| formula | space group | case | theory | d(N–O) at the defect [Å] | net spin magnetic moment [μ_B] |
|---|---|---|---|---|---|
| ordered Hf0.5Zr0.5O2 | No. 7 | strontium–nitrogen complex (Sr_Hf–N_O), polar orthorhombic phase, alternating Hf and Zr (001) planes, 0 charge state, 3-fold coordinated O site, C1 symmetry | r²SCAN | 1.392 | 1 |